Simulation summary

With r2SCAN, we obtain for an O atom (bonded to 2 In and 1 Ga; 2.38 Å from the defect) at an O vacancy (charge 0; the missing O was bonded to 1 In, 2 Ga and 1 Zn; nearest metals Zn at 1.5 Å, Ga at 1.7 Å, Ga at 2.3 Å, In at 2.4 Å and Ga at 3.7 Å) in reduced-density amorphous InGaZnO4 (ρ = 5.53 g cm⁻³) (remark: not checked against measurements; a learned potential made the glass; with the core hole its sign may differ) an initial-state O 1s binding-energy shift (relative to its element's mean in the defect-free film) of 0.15 eV and an initial-state O 1s binding-energy shift (relative to the same atom without the defect) of 0.45 eV.